Calculated properties

Task: estimate the PET-MAD-S 1.6 (machine-learned potential) result for Li5O5Ta [No. 12] (uniaxial strain ∥ [100]: +0.8%).
Answer: atomic volume 9.7 Å3/atom